First-principles data

* rhombohedral Ba₄AgHgGeSb [R3m, No. 160], carriers: holes, per-atom: 0.05: r²SCAN superconducting temperature with 0.05 holes per atom in r2SCAN 0.0 K, superconducting temperature by anisotropic theory with 0.05 holes per atom in r2SCAN 0.0 K, electron-phonon coupling λ with 0.05 holes per atom in r2SCAN 0.29, logarithmic mean energy of the phonons that couple with 0.05 holes per atom in r2SCAN 7.6 meV
* chalcopyrite BeCN₂ [I-42d, No. 122], carriers: holes, per-atom: 0.05: r²SCAN superconducting temperature with 0.05 holes per atom in r2SCAN 25.8 K, superconducting temperature by anisotropic theory with 0.05 holes per atom in r2SCAN 28.8 K, electron-phonon coupling λ with 0.05 holes per atom in r2SCAN 0.63, logarithmic mean energy of the phonons that couple with 0.05 holes per atom in r2SCAN 86.1 meV
* orthorhombic aluminum phosphide [Iba2, No. 45], carriers: holes, per-atom: 0.05: r²SCAN superconducting temperature with 0.05 holes per atom in r2SCAN 0.6 K, superconducting temperature by anisotropic theory with 0.05 holes per atom in r2SCAN 0.7 K, electron-phonon coupling λ with 0.05 holes per atom in r2SCAN 0.37, logarithmic mean energy of the phonons that couple with 0.05 holes per atom in r2SCAN 24.1 meV
* rhombohedral Ca₄In₂Te₅ [R-3m, No. 166], carriers: holes, per-atom: 0.05: r²SCAN superconducting temperature with 0.05 holes per atom in r2SCAN 0.0 K, superconducting temperature by anisotropic theory with 0.05 holes per atom in r2SCAN 0.0 K, electron-phonon coupling λ with 0.05 holes per atom in r2SCAN 0.31, logarithmic mean energy of the phonons that couple with 0.05 holes per atom in r2SCAN 7.5 meV
* tetragonal ordered AlSb₀.₅As₀.₅ [I-42d, No. 122], carriers: holes, per-atom: 0.05: r²SCAN superconducting temperature with 0.05 holes per atom in r2SCAN 0.2 K, superconducting temperature by anisotropic theory with 0.05 holes per atom in r2SCAN 0.2 K, electron-phonon coupling λ with 0.05 holes per atom in r2SCAN 0.34, logarithmic mean energy of the phonons that couple with 0.05 holes per atom in r2SCAN 17.0 meV
* monoclinic ordered Ga₀.₅Al₀.₅P [Cm, No. 8], carriers: holes, per-atom: 0.05: r²SCAN superconducting temperature with 0.05 holes per atom in r2SCAN 7.5 K, superconducting temperature by anisotropic theory with 0.05 holes per atom in r2SCAN 7.9 K, electron-phonon coupling λ with 0.05 holes per atom in r2SCAN 0.72, logarithmic mean energy of the phonons that couple with 0.05 holes per atom in r2SCAN 19.0 meV
* trigonal Ba₃In₂Te₄ [P-3m1, No. 164], carriers: holes, per-atom: 0.05: r²SCAN superconducting temperature with 0.05 holes per atom in r2SCAN 2.1 K, superconducting temperature by anisotropic theory with 0.05 holes per atom in r2SCAN 2.1 K, electron-phonon coupling λ with 0.05 holes per atom in r2SCAN 0.77, logarithmic mean energy of the phonons that couple with 0.05 holes per atom in r2SCAN 4.5 meV
* LiCuS [F-43m], carriers: holes, per-atom: 0.05: r²SCAN superconducting temperature with 0.05 holes per atom in r2SCAN 0.0 K, superconducting temperature by anisotropic theory with 0.05 holes per atom in r2SCAN 0.0 K, electron-phonon coupling λ with 0.05 holes per atom in r2SCAN 0.13, logarithmic mean energy of the phonons that couple with 0.05 holes per atom in r2SCAN 21.0 meV
* 2H-silicon carbide [P6₃mc, No. 186], carriers: holes, per-atom: 0.05: r²SCAN superconducting temperature with 0.05 holes per atom in r2SCAN 0.0 K, superconducting temperature by anisotropic theory with 0.05 holes per atom in r2SCAN 0.0 K, electron-phonon coupling λ with 0.05 holes per atom in r2SCAN 0.24, logarithmic mean energy of the phonons that couple with 0.05 holes per atom in r2SCAN 57.1 meV; vs observed: SiC (phase not stated): superconducting temperature = 1.5 K (heavily aluminium-doped)
* trigonal Al₃SiCN₃ [P3m1, No. 156], carriers: holes, per-atom: 0.05: r²SCAN superconducting temperature with 0.05 holes per atom in r2SCAN 0.5 K, superconducting temperature by anisotropic theory with 0.05 holes per atom in r2SCAN 1.3 K, electron-phonon coupling λ with 0.05 holes per atom in r2SCAN 0.33, logarithmic mean energy of the phonons that couple with 0.05 holes per atom in r2SCAN 46.3 meV